crystal & space group & system & method & remark & result \\
\hline
thermal ALD of Ni2Si on Ni-terminated δ-Ni2Si(100) (axes b < a < c) from Ni(dmap)2, then SiH2I2 & - & doses: 10 Pa for 2 s then 100 Pa for 10 s, with 5 s purges, dmap: 1-dimethylamino-2-propoxide & a mean-field microkinetic model on RPBE//rev-vdW-DF2 (worse than guessing on published processes) & this model missed its lab check; growth from the precursor alone may be false; the model has no sink for the precursor's carbon, so any that stays limits growth; some by-products' volatility is assumed; saturation is unsure, as dense layers rebuild the surface; no growth of Ni2Si, with solid C favoured; that may be false, as this functional puts deposition too far uphill; not yet steady & net Ni growth per cycle (200 °C) 0.0051 atoms/nm²; net Si growth per cycle (200 °C) 0.010 atoms/nm² \\
EI fragmentation TiF3(NH3) + e⁻ → [NH3]⁺ + TiF3 + 2e⁻ (gas phase) & - & - & ωB97M-V//ωB97X-D3(BJ) & not checked against measurements & thermochemical threshold energy at 0 K 11.14 eV \\
a free-standing (100) film of 6 cation layers cut from non-polar orthorhombic (Pbcn) HfO2 & - & indexed on a 4.9 × 5.7 × 5.2 Å cell, with 1 × (O replaced by 2 F) on each face per 30 Å² cell & PBEsol on r2SCAN+rVV10 geometries & not checked against measurements & surface energy (mean of both faces, relative to the crystal and free HF and H2O at 0 K) 0.50 J/m2; energy relative to the bulk monoclinic (P21/c) phase and free HF and H2O at 0 K 287.6 meV per cation; energy of the crystal that it was cut from relative to the bulk monoclinic (P21/c) phase 133.1 meV per cation; energy change from the bare film (per O replaced by 2 F, taking up HF and giving off H2O, negative if favorable) -2.654 eV; magnitude of the difference between its faces' vacuum levels 0.00 eV \\
anatase TiO2:In (2 In replacing Ti, 1 O vacancy, 24-formula-unit cell) & - & lowest arrangement found, stress-free, space group Pmm2 & DD-PBE0 on r2SCAN+rVV10 geometries & not checked against measurements & calculated band gap 3.61 eV \\
Al1 N1 & P6_3mc & ordered alloy with phosphorus at a site fraction x = 1/8 on the nitrogen sublattice, wurtzite structure, neutral Al8N7P cell of symmetry P3m1 & PBEsol & - & mean lattice constant a (of the host's cell) 3.211 Å; mean lattice constant c (of the host's cell) 5.131 Å \\
rutile TiO2 & P42/mnm & vacancy of O, charge +2, atom: O with 3 Ti at 1.78 to 1.98 Å, 4.0 Å from the defect & PBEsol ΔSCF on r2SCAN geometries & such values missed their lab check & core-level O 1s binding-energy shift (relative to the perfect crystal) 0.58 eV \\
amorphous WO3 with 4.1 OH per nm² (a model of tungsten's native oxide) & - & reaction MoO2Cl2 → MoO2Cl* + Cl*, 1.46 nm² cell & ωB97M-V//r2SCAN+rVV10 & not checked against measurements; one patch of a glass that a learned potential made & reaction energy (from the separated reactants to the adsorbed products) -0.52 eV \\
hydroxylated m-ZrO2(-111) at a bridging OH coverage of 4.5 nm⁻² & - & surface O atom (bonded to H and Zr; accepting an H bond from O; 0.3 Å above the adsorbate-free surface's top heavy atom) beside intact adsorbed SiMe2(NMe2)2, coverage 0.75 per nm² & r2SCAN+rVV10 & a bond of the surface opens & bond length O-H 0.96 Å; bond length O-Zr 2.08 Å; hydrogen-bond length from H to its acceptor (accepted from O) 1.92 Å \\
dissociation of SiCl2N(C(CH3)(NCH(CH3)2))(CH(CH3)2)* into SiClN(C(CH3)(NCH(CH3)2))(CH(CH3)2)* and Cl* on Co/Si-terminated CoSi2(110) & - & - & harmonic transition-state theory on optB88-vdW//rev-vdW-DF2 & the same calculation in rev-vdW-DF2 missed its lab check on barriers; the saddle has no imaginary mode on a rigid slab & log10 of the forward rate constant in s⁻¹ (200 °C) 10.0; log10 of the forward rate constant in s⁻¹ (300 °C) 10.6; log10 of the forward rate constant in s⁻¹ (400 °C) 11.0; log10 of the backward rate constant in s⁻¹ (300 °C, per site at unit coverages) 7.8 \\
gas-phase dissociation GeH3Ph → GeH3 + Ph & - & - & B2GP-PLYP-D3(BJ)//ωB97X-D3(BJ) & not checked against measurements & bond dissociation energy at 0 K 3.81 eV \\
hydroxylated α-cristobalite SiO2(101) (single silanols, 4.9 OH/nm²) & - & C atom (in C4H13N2Sn; bonded to 3 H and N; one of 4 alike) of the adsorbed product of the step O-Sn(NMe2)3* → O-SnH(NMe2)2* + MeN=CH2 (earlier: Sn(NMe2)4 binds at O-H and loses NMe2 as HNMe2), coverage 0.61 per nm² & HSE06 ΔSCF on r2SCAN+rVV10 geometries & its lab check passed, but had no case like this; the product may have lower forms & core-level C 1s binding energy (from the vacuum level of the adsorbate-free surface, calibrated to one measured line) 291.65 eV \\
beta-Si3N4 & P63/m & C on N's site next to Ge on Si's site, charge 0, spin 1/2, on the N site with 3 Si at a mean 1.73 Å, about Cs symmetry, nucleus: Si with 3 N at 1.73 Å and 1 C at 1.80 Å, 1.8 Å from the atom with the most spin, mean of 2 alike & PBEsol on HSE06 geometries & the isotropic part lacks core polarization & isotropic ²⁹Si hyperfine coupling a 29.7 MHz; axial ²⁹Si hyperfine coupling b (A∥ = a + 2b) -1.25 MHz \\
Cl on O's site in a stack of amorphous Al2O3 between Mo(110) electrodes & - & 9.0 Å from the electrode's outer plane at interface 2, in the amorphous Al2O3, at a site bonded to 3 Al, 8.9×10¹³ per cm² & LAK & one site in one model; the defect moves or rebonds away from this site; includes a wider rearrangement of the stack; a lone defect's would differ; not checked against measurements & formation energy at the electrode's Fermi level (against Cl2 molecules and O2 molecules) 3.65 eV \\
cleavage of the Si–H bond in Si(OH)3-H by aqueous HF & - & 3 further explicit waters, etchant at 1 mol/L, an alternative to the lowest path found, associative path & r2SCAN-D4/SMD//B3LYP-D4 & this method missed its lab check & Gibbs energy barrier at 25 °C (largest rise from the reactants or any minimum reached first) 56.4 kJ/mol \\
bare TiN(100) & - & reaction MoOF4 → MoOF3* + F* at a full inhibitor layer of aniline (bound by aniline → C6H6N* + ½ H2; 4.5 per nm²), 1.78 nm² cell, gas at 10 Pa & transition-state theory on rev-vdW-DF2//r2SCAN+rVV10 & not checked against measurements; from a constrained structure, not a true saddle; the inhibitors move aside, over an unknown barrier; the top may be a constrained point on the way into the layer; with estimated vibrations & log10 of the reaction probability per collision (400 °C) -10.4 \\
(0001) LaF3 & - & ligand transfer F* + Hacac → acac* + HF, which hands acac to a top La atom (originally bonded to 9 F), 1.33 nm² cell & HSE06-D3(BJ)//r2SCAN+rVV10 & r2SCAN+rVV10 missed its lab check on barriers; a higher saddle may lie on the way; a lower path may exist; other bonds change too; the product has a lower form & overall barrier (largest rise from any state to a later one, desorption included) 1.60 eV \\
a-InGaZnO4 at a low density of 5.53 g/cm³ & - & Zn atom (bonded to 3 O and 1 H; to 4 O without the defect; 1.76 Å from the defect) at an O vacancy holding two H (charge 0; as two H on metals; the missing O was bonded to 1 In and 2 Ga; nearest metals Ga at 1.6 Å, In at 2.2 Å, Ga at 2.5 Å, Zn at 2.9 Å and Ga at 3.6 Å) & r2SCAN & such values missed their lab check; a learned potential made the glass; the sign means little, as η is near 1 & quadrupole coupling C_Q of ⁶⁷Zn 12.9 MHz; field-gradient asymmetry η 0.97 \\
isolated system of one neutral carbon atom and one neutral selenium atom & - & lowest electronic state found, classical scattering by the repulsive part of the potential, by centre-of-mass energy & scalar-relativistic MP2 & not checked against measurements & momentum-transfer cross section (at 100 eV) 2.35 Å²; momentum-transfer cross section (at 300 eV) 1.31 Å²; momentum-transfer cross section (at 1000 eV) 0.594 Å²; momentum-transfer cross section (at 3000 eV) 0.250 Å² \\
AlH3(N(CH3)3) adsorbed on Al-terminated γ-TiAl(110) & - & - & detailed balance with unit sticking on optB88-vdW//rev-vdW-DF2 & the same calculation in rev-vdW-DF2 missed its lab check on binding energies & log10 of the desorption rate constant in s⁻¹ (200 °C) -1.0; log10 of the desorption rate constant in s⁻¹ (300 °C) 2.2; log10 of the desorption rate constant in s⁻¹ (400 °C) 4.5 \\
Ge(100)-(2×1), OH + H on every dimer, non-alternating (all OH on the same side of the dimer row) & - & reaction O-H* + HfCl4 → O-HfCl3* + HCl (first ligand exchange), 1.28 nm² cell & transition-state theory on rev-vdW-DF2//r2SCAN+rVV10 & r2SCAN+rVV10 missed its lab check on barriers & log10 of the rate constant of crossing the barrier in s⁻¹ (from the adsorbed state, 100 °C) 3.4; log10 of the rate constant of crossing the barrier in s⁻¹ (from the adsorbed state, 200 °C) 5.4; log10 of the rate constant of crossing the barrier in s⁻¹ (from the adsorbed state, 300 °C) 6.8; log10 of the rate constant of crossing the barrier in s⁻¹ (from the adsorbed state, 400 °C) 7.7 \\
the gas-phase dissociative electron attachment e⁻ + AsF2Cl → AsF2⁻ + Cl & - & - & CCSD(T)//ωB97X-D3(BJ) & not checked against measurements & thermochemical threshold energy at 0 K 2.32 eV \\
isolated system of one neutral beryllium atom and one neutral titanium atom & - & lowest electronic state found, relative to the separate atoms & scalar-relativistic ωB97M-V & not checked against measurements & interaction energy (0.07 Å apart) 11171.1 eV; interaction energy (0.1 Å apart) 6605.1 eV; interaction energy (0.125 Å apart) 4653.8 eV; interaction energy (0.15 Å apart) 3451.2 eV; interaction energy (0.2 Å apart) 2072.5 eV; interaction energy (0.25 Å apart) 1321.9 eV \\
dissociative electron attachment to gas-phase Si(O)HBr yielding Br⁻ and Si(O)H & - & - & CCSD(T)//ωB97X-D3(BJ) & not checked against measurements & thermochemical threshold energy at 0 K 0.45 eV \\
single Ag atom on suspended 1H-MoS2 monolayer with a nearest opposite-face pair of S vacancies at 4% biaxial tension & - & - & HSE06+rVV10 on r2SCAN+rVV10 geometries & not checked against measurements; assumes that the spin changes freely & barrier to pass through the sheet from where it lands 1.39 eV \\
wurtzite AlN co-doped with Mg on 2.08% of cation sites and O on 2.08% of anion sites & - & stress-free, one quasi-random Al47MgN47O cell, uniform polarization reversal through the layered hexagonal structure & r2SCAN+rVV10 & this method missed its lab check; real films switch at far lower fields & intrinsic coercive field from the path's steepest slope (forward) 30.6 MV/cm; intrinsic coercive field from the path's steepest slope (backward) 30.5 MV/cm \\
ScAl7N8 & Cm & interstitial Cl, an ordered alloy & DD-RSH-CAM & a lower state may be missing; this method missed its lab check & lowest stable charge -1 e \\
c-Si & - & vacancy next to a substitutional antimony impurity, net spin 0 μB at charge +1 and 1 μB at charge 0 & HSE06 & the spin is unsure & transition level above valence band (+1/0) 0.20 eV; transition level below conduction band (+1/0) 0.94 eV \\
B31 NiSi & - & chromium replacing nickel & RPBE & not checked against measurements & relaxation volume 3.1 Å³; local moment on the solute 0.8 μB; change in the total moment from the defect 0.8 μB; slope of the formation energy with tensile biaxial strain in the (001) plane 36 meV/%; slope of the formation energy with tensile strain under uniaxial stress along [100] -34 meV/% \\
gas-phase dissociative ionization e⁻ + Ga(OiPr)2 → Ga(OiPr)⁺ + OiPr + 2 e⁻ & - & - & PBE0-D3(BJ)//ωB97X-D3(BJ) & not checked against measurements & thermochemical threshold energy at 0 K 10.21 eV \\
AlMe2Cl adsorbed on bare Ta(110) & - & coverage 0.81 per nm², intact & vdW-DF2 & the same calculation in r2SCAN+rVV10 missed its lab check; at best metastable, as a reacted form is lower in r2SCAN+rVV10 & adsorption energy (against half a free [AlMe2Cl]2 molecule) -0.69 eV \\
amorphous oxide with a metal composition of In:Ga:Zn = 3:2:1 & - & In atom (bonded to 6 O; 3.80 Å from the defect) at interstitial H (charge +1; as a hydroxyl; nearest metals Ga at 2.4 Å, In at 2.6 Å, Zn at 2.6 Å, Ga at 2.8 Å and In at 3.1 Å) & HSE06 on r2SCAN geometries & such values missed their lab check, which had only other elements; a learned potential made the glass & quadrupole coupling C_Q of ¹¹⁵In -271 MHz \\
gaseous Ti(iPr)Cl3⁺ & - & doublet, cation of: trichloro(isopropyl)titanium & ωB97X-D3(BJ) & - & Ti-C distance (center to ligand) 2.257 Å; Ti-Cl distance (center to ligand) 2.121 Å; smallest C-Ti-Cl angle 102 degrees; largest C-Ti-Cl angle 109 degrees; smallest Cl-Ti-Cl angle 111 degrees; largest Cl-Ti-Cl angle 115 degrees \\